DFT results

Formula & Symmetry & Method & Remark & Result \\
\hline
Fr5HBr4 & I4/m & PET-MAD-S 1.6 (machine-learned potential) & - & elastic stiffness coefficient c44 0.89 GPa; ν_H 0.373; isotropic aggregate V_P 1.562 km/s; v_t (polycrystal) 0.704 km/s; Θ_D (elastic) 65.60 K \\
tetragonal BaAuIn2Ge & I4mm, no. 107 & SevenNet-0 (machine-learned potential) & - & elastic stiffness coefficient c44 8.33 GPa; ν_H 0.401; isotropic aggregate V_P 2.519 km/s; v_t (polycrystal) 1.023 km/s; Θ_D (elastic) 114.9 K \\
tetragonal Li2Cu & P4/mmm, no. 123 & MACE-MPA-0 (machine-learned potential) & - & elastic stiffness coefficient c44 14.48 GPa; ν_H 0.312; isotropic aggregate V_P 3.917 km/s; v_t (polycrystal) 2.049 km/s; Θ_D (elastic) 277.0 K \\
MgScCu2 & Fm-3m & r²SCAN & - & elastic stiffness coefficient c44 55.81 GPa; ν_H 0.295; isotropic aggregate V_P 5.318 km/s; v_t (polycrystal) 2.870 km/s; Θ_D (elastic) 378.4 K \\
rhombohedral In2Ga3P4As & R3m, no. 160 & PET-OMat-S (machine-learned potential) & - & elastic stiffness coefficient c44 32.09 GPa; ν_H 0.259; empirically predicted hardness H_V 5.470 GPa; isotropic aggregate V_P 4.986 km/s; v_t (polycrystal) 2.844 km/s; Θ_D (elastic) 327.9 K \\
rhombohedral GeBiTe3 & R-3, no. 148 & PET-OMat-S+D3(BJ) (machine-learned potential) & - & elastic stiffness coefficient c44 14.48 GPa; ν_H 0.279 \\
rhombohedral SrAgCu2 & R-3m, no. 166 & MACE-MPA-0 (machine-learned potential) & - & elastic stiffness coefficient c44 13.09 GPa; ν_H 0.328; isotropic aggregate V_P 3.341 km/s; v_t (polycrystal) 1.691 km/s; Θ_D (elastic) 200.0 K \\
ScZn3AlO6 & R3m & PET-MAD-S 1.6+D3(BJ) (machine-learned potential) & - & elastic stiffness coefficient c44 45.07 GPa; ν_H 0.349; isotropic aggregate V_P 7.105 km/s; v_t (polycrystal) 3.424 km/s; Θ_D (elastic) 514.3 K \\
RuCu3 & I4/mmm & PET-MAD-S 1.6 (machine-learned potential) & - & elastic stiffness coefficient c44 102.9 GPa; ν_H 0.355; isotropic aggregate V_P 5.051 km/s; v_t (polycrystal) 2.393 km/s; Θ_D (elastic) 349.1 K \\
trigonal Sc2Ru3Sn & P-3m1, no. 164 & PET-OMat-S (machine-learned potential) & - & elastic stiffness coefficient c44 75.50 GPa; ν_H 0.303; isotropic aggregate V_P 5.369 km/s; v_t (polycrystal) 2.853 km/s; Θ_D (elastic) 372.3 K \\
TaCu & P4/nmm & EAM (force field) & doubtful: it relaxed to a cell whose proportions differ from the given one's by over 8% & elastic stiffness coefficient c44 70.42 GPa; ν_H 0.376 \\
Rb2CdF2Br2 & I4/mmm & SevenNet-0 (machine-learned potential) & - & elastic stiffness coefficient c44 2.48 GPa; ν_H 0.320; isotropic aggregate V_P 2.501 km/s; v_t (polycrystal) 1.286 km/s; Θ_D (elastic) 142.4 K \\
trigonal SnSi5 & P3m1, no. 156 & PET-OMAD-S (machine-learned potential) & - & elastic stiffness coefficient c44 32.31 GPa; ν_H 0.285; empirically predicted hardness H_V 5.735 GPa; isotropic aggregate V_P 6.242 km/s; v_t (polycrystal) 3.424 km/s; Θ_D (elastic) 404.8 K \\
rhombohedral RbTlSe & R3m, no. 160 & PET-OMAD-S (machine-learned potential) & - & elastic stiffness coefficient c44 11.81 GPa; ν_H 0.316; isotropic aggregate V_P 2.123 km/s; v_t (polycrystal) 1.101 km/s; Θ_D (elastic) 111.0 K \\
cubic TaWCr2 & Fm-3m, no. 225 & PBEsol & - & elastic stiffness coefficient c44 84.62 GPa; ν_H 0.322; isotropic aggregate V_P 5.453 km/s; v_t (polycrystal) 2.792 km/s; Θ_D (elastic) 387.7 K \\
hexagonal RbScTe2 & P6_3/mmc, no. 194 & PET-MAD-S 1.6 (machine-learned potential) & - & elastic stiffness coefficient c44 20.95 GPa; ν_H 0.236; isotropic aggregate V_P 3.580 km/s; v_t (polycrystal) 2.103 km/s; Θ_D (elastic) 213.8 K \\
trigonal Y3PdAg2 & P-3m1, no. 164 & PET-OMAD-S (machine-learned potential) & - & elastic stiffness coefficient c44 27.64 GPa; ν_H 0.331; isotropic aggregate V_P 4.000 km/s; v_t (polycrystal) 2.009 km/s; Θ_D (elastic) 238.9 K \\
trigonal Ta3Ti2CN4 & P3m1, no. 156 & SevenNet-l3i5 (machine-learned potential) & - & elastic stiffness coefficient c44 115.7 GPa; ν_H 0.270; isotropic aggregate V_P 6.630 km/s; v_t (polycrystal) 3.722 km/s; Θ_D (elastic) 560.0 K \\
cubic AlPdNiIn & F-43m, no. 216 & PBEsol & - & elastic stiffness coefficient c44 46.31 GPa; ħω_p (directional average) 7.404 eV; orientation-averaged ρλ product 8.160 10⁻¹⁶ Ω m²; ν_H 0.408; isotropic aggregate V_P 4.717 km/s; v_t (polycrystal) 1.860 km/s \\
trigonal Cd6Zn2Se5Te3 & P3m1, no. 156 & Stillinger-Weber (force field) & - & elastic stiffness coefficient c44 22.66 GPa; ν_H 0.290; isotropic aggregate V_P 3.820 km/s; v_t (polycrystal) 2.077 km/s; Θ_D (elastic) 225.8 K \\
tetragonal Ti4IrRh & P4/mmm, no. 123 & MACE-MPA-0 (machine-learned potential) & - & elastic stiffness coefficient c44 92.07 GPa; ν_H 0.330; isotropic aggregate V_P 5.959 km/s; v_t (polycrystal) 2.999 km/s; Θ_D (elastic) 403.0 K \\
rhombohedral GeSnSSe & R-3m, no. 166 & PET-MAD-S 1.6 (machine-learned potential) & - & elastic stiffness coefficient c44 48.43 GPa; ν_H 0.259; isotropic aggregate V_P 4.305 km/s; v_t (polycrystal) 2.455 km/s; Θ_D (elastic) 283.4 K \\
tetragonal Sr4PtAu & P4/mmm, no. 123 & MACE-MPA-0 (machine-learned potential) & - & elastic stiffness coefficient c44 5.60 GPa; ν_H 0.322; isotropic aggregate V_P 2.768 km/s; v_t (polycrystal) 1.417 km/s; Θ_D (elastic) 143.6 K \\
CeAgO & P4/nmm & MACE-MPA-0 (machine-learned potential) & - & elastic stiffness coefficient c44 21.62 GPa; ν_H 0.291; isotropic aggregate V_P 3.810 km/s; v_t (polycrystal) 2.068 km/s; Θ_D (elastic) 251.7 K \\
tetragonal Pd2CuZn5 & I4/mmm, no. 139 & MACE-MPA-0 (machine-learned potential) & - & elastic stiffness coefficient c44 65.42 GPa; ν_H 0.344; isotropic aggregate V_P 4.328 km/s; v_t (polycrystal) 2.111 km/s; Θ_D (elastic) 292.5 K \\
trigonal ordered W0.75Mo0.25N & P3m1, no. 156 & PET-OMat-S (machine-learned potential) & - & elastic stiffness coefficient c44 52.10 GPa; ν_H 0.377; isotropic aggregate V_P 5.652 km/s; v_t (polycrystal) 2.516 km/s; Θ_D (elastic) 370.1 K \\
tetragonal MoNb2Si2 & P4/mbm, no. 127 & PET-MAD-S 1.6 (machine-learned potential) & - & elastic stiffness coefficient c44 111.5 GPa; ν_H 0.265; isotropic aggregate V_P 6.620 km/s; v_t (polycrystal) 3.742 km/s; Θ_D (elastic) 498.8 K \\
tetragonal CuHg2GaSe4 & I-4, no. 82 & PBEsol & - & elastic stiffness coefficient c44 29.32 GPa; ν_H 0.346; isotropic aggregate V_P 3.514 km/s; v_t (polycrystal) 1.707 km/s; Θ_D (elastic) 195.7 K \\
tetragonal Li2ZnGeTe4 & I-4, no. 82 & PET-OMat-S (machine-learned potential) & - & elastic stiffness coefficient c44 18.30 GPa; ν_H 0.284; isotropic aggregate V_P 3.102 km/s; v_t (polycrystal) 1.704 km/s; Θ_D (elastic) 180.6 K \\
Nb3Ru & Fm-3m & PBEsol & - & elastic stiffness coefficient c44 77.90 GPa; ν_H 0.314; isotropic aggregate V_P 6.024 km/s; v_t (polycrystal) 3.138 km/s; Θ_D (elastic) 413.0 K \\
cubic TiCu2Zn & Fm-3m, no. 225 & PBEsol & - & elastic stiffness coefficient c44 108.0 GPa; ν_H 0.326 \\
RuCuBi2O6 & R3 & SevenNet-l3i5 (machine-learned potential) & not the ground state & elastic stiffness coefficient c44 28.13 GPa; ν_H 0.265; isotropic aggregate V_P 2.889 km/s; v_t (polycrystal) 1.634 km/s; Θ_D (elastic) 226.3 K \\